one adsorbed ruthenium atom on a dimerized Si(100)-(2×1) surface whose dimer atoms each carry a single fluorine atom, any adsorbate–surface reaction included; r2SCAN+rVV10 (remark: this method missed its lab check; an atom lies within the surface; it reacts with the surface, and a lower structure may well be missing); −E_ads, relative to the free atom (positive for stable adsorption) 4.98 eV
Ni/GaAs(110) (single adatom, bare surface), any adsorbate–surface reaction included; rev-vdW-DF2 (remark: the same calculation in r2SCAN+rVV10 missed its lab check; an atom lies within the surface; it reacts with the surface, and a lower structure may well be missing; the program warned about an electronic state); −E_ads, relative to the free atom (positive for stable adsorption) 3.90 eV
a single Zn adatom on bare monoclinic HfO2(-111), unreacted with the surface; HSE06+D3(BJ)//r2SCAN+rVV10 (remark: the same calculation in r2SCAN+rVV10 missed its lab check); −E_ads, relative to the free atom (positive for stable adsorption) 0.45 eV
single manganese atom on the TiN(111) surface capped by a full NH monolayer at the lattice sites of the next nitrogen layer, adsorbed without reacting with the surface; DFT-PBEsol (remark: the same calculation in r2SCAN+rVV10 missed its lab check; an idealized termination); −E_ads, relative to the free atom (positive for stable adsorption) 2.91 eV
single W adatom on α-cristobalite SiO2(101) with 4.9 F per nm², adsorbed without reacting with the surface; DFT-PBEsol (remark: the same calculation in r2SCAN+rVV10 missed its lab check; rests on an intact structure that is metastable against reacting with the surface); −E_ads, relative to the free atom (positive for stable adsorption) 0.08 eV
single Cu adatom on a free monolayer of MoS2, with one top S in 16 missing, adsorbed without reacting with the surface; HSE06+D3(BJ)//r2SCAN+rVV10 (remark: the same calculation in r2SCAN+rVV10 missed its lab check); −E_ads, relative to the free atom (positive for stable adsorption) 3.29 eV
a single Mo adatom on bare MgO(100), unreacted with the surface; DFT-PBEsol (remark: the same calculation in r2SCAN+rVV10 missed its lab check); −E_ads, relative to the free atom (positive for stable adsorption) 0.59 eV
a single Rh adatom on Al(111), including any reaction with the surface; DFT-PBEsol (remark: the same calculation in r2SCAN+rVV10 missed its lab check; it reacts with the surface, and a lower structure may well be missing); −E_ads, relative to the free atom (positive for stable adsorption) 6.44 eV
a single Sb adatom on bare AlN(10-10), unreacted with the surface; HSE06+D3(BJ)//r2SCAN+rVV10 (remark: the same calculation in r2SCAN+rVV10 missed its lab check); −E_ads, relative to the free atom (positive for stable adsorption) 2.54 eV
one adsorbed W atom on an Ru(0001) substrate, adsorbed without reacting with the surface; r2SCAN+rVV10 (remark: this method missed its lab check); −E_ads, relative to the free atom (positive for stable adsorption) 6.83 eV
one W atom adsorbed on bare NiSi(010) (Pnma, b < a and b < c), any adsorbate–surface reaction included; r2SCAN+rVV10 (remark: this method missed its lab check; it reacts with the surface, and a lower structure may well be missing; the thin slab distorts; the surface is metastable, as it has a lower form); −E_ads, relative to the free atom (positive for stable adsorption) 6.83 eV
Mo adatom on single-layer 1T-SnS2, adsorbed without reacting with the surface; rev-vdW-DF2 (remark: the same calculation in r2SCAN+rVV10 missed its lab check); −E_ads, relative to the free atom (positive for stable adsorption) 4.89 eV
single W adatom supported on a WSe2 monolayer sheet, adsorbed without reacting with the surface; DFT-PBEsol (remark: the same calculation in r2SCAN+rVV10 missed its lab check; rests on an intact structure that is metastable against reacting with the surface); −E_ads, relative to the free atom (positive for stable adsorption) 1.54 eV
a single Al adatom on Ta(110), unreacted with the surface; RPBE (remark: the same calculation in r2SCAN+rVV10 missed its lab check); −E_ads, relative to the free atom (positive for stable adsorption) 3.30 eV
Cu/ZrN(100) (single adatom, bare surface), adsorbed without reacting with the surface; r2SCAN+rVV10 (remark: this method missed its lab check); −E_ads, relative to the free atom (positive for stable adsorption) 2.48 eV
single Mo adatom on bare CoSi2(111), ending in a Si-Co-Si trilayer, adsorbed without reacting with the surface; r2SCAN+rVV10 (remark: this method missed its lab check); −E_ads, relative to the free atom (positive for stable adsorption) 6.01 eV
individual Ti adatom on a bare (100)-oriented cubic TaN substrate with structural distortion, adsorbed without reacting with the surface; RPBE (remark: the same calculation in r2SCAN+rVV10 missed its lab check; a soft, vacancy-free slab, unlike the real crystal); −E_ads, relative to the free atom (positive for stable adsorption) 3.19 eV
a single Rh adatom on bare tetragonal W2N(001), of the β-Mo2N type, including any reaction with the surface; r2SCAN+rVV10 (remark: this method missed its lab check; it reacts with the surface, and a lower structure may well be missing; the slab's magnetism may be an artefact; the surface is metastable, as it has a lower form); −E_ads, relative to the free atom (positive for stable adsorption) 6.15 eV
one adsorbed Mo atom on an W(110) substrate, adsorbed without reacting with the surface; DFT-PBEsol (remark: the same calculation in r2SCAN+rVV10 missed its lab check); −E_ads, relative to the free atom (positive for stable adsorption) 6.21 eV
one adsorbed Rh atom on an Cu(111) substrate, adsorbed without reacting with the surface; DFT-PBEsol (remark: the same calculation in r2SCAN+rVV10 missed its lab check); −E_ads, relative to the free atom (positive for stable adsorption) 4.18 eV
a single Ti adatom on bare InP(110), including any reaction with the surface; rev-vdW-DF2 (remark: the same calculation in r2SCAN+rVV10 missed its lab check; it reacts with the surface, and a lower structure may well be missing); −E_ads, relative to the free atom (positive for stable adsorption) 4.79 eV
single Zn_ad on clean Al2O3(0001) (α phase), adsorbed without reacting with the surface; DFT-PBEsol (remark: the same calculation in r2SCAN+rVV10 missed its lab check); −E_ads, relative to the free atom (positive for stable adsorption) 0.29 eV
Ru/GaN(10-10) (single adatom, bare surface), adsorbed without reacting with the surface; rev-vdW-DF2 (remark: the same calculation in r2SCAN+rVV10 missed its lab check); −E_ads, relative to the free atom (positive for stable adsorption) 3.31 eV
single Cu adatom on β-Si3N4(10-10) with 4.5 NH2 and 4.5 NH per nm², adsorbed without reacting with the surface; r2SCAN+rVV10 (remark: this method missed its lab check; may include a change of the surface itself); −E_ads, relative to the free atom (positive for stable adsorption) 1.27 eV